First-principles data

1. As vacancy with added F near the Al2O3/As-terminated In0.5Ga0.5As(001) interface, in the In0.5Ga0.5As, 1.1 Å away from interface 1 with Al2O3, top (001) face, arsenic termination: HISS (remark: one site in one model; not checked against measurements) passivation energy referenced to molecular F2 (negative = exothermic, EF at mid-gap of In0.5Ga0.5As) -5.07 eV, energy of passivation by HF with release of 1/2 H2 (exothermic if negative), Fermi level at mid-gap of In0.5Ga0.5As -2.03 eV